formula  space group  case  method  E$_{vac}$ − E$_{F}$ [eV]  measured
tetragonal BaPtSi$_{3}$(100) slab  I4mm, tetragonal  -  DFT-r2SCAN  3.5  -
ScMoBC  Cmcm  (010) surface  DFT-PBEsol  2.8  -
alpha-titanium monoxide(001) slab  C2/m, monoclinic  -  DFT-PBEsol  3.4  TiO (phase not stated): work function 4.7 eV (photoemission spectroscopy)
trigonal Sc$_{2}$Cd$_{2}$O(01-13) slab  P-3m1, trigonal  -  r2SCAN+rVV10  3.6  -
tetragonal Pd$_{2}$Zn(105) slab  I4/mmm, tetragonal  -  DFT (LDA)  5.1  -
SrAl3  Cmcm  (110) surface  DFT-r2SCAN  3.0  -
Ti3ON  R-3  (2-1-13) surface  DFT-r2SCAN  3.8  -
monoclinic Ca$_{3}$Mg$_{5}$Zn$_{10}$(010) slab  Cc, monoclinic  -  DFT-r2SCAN  3.7  -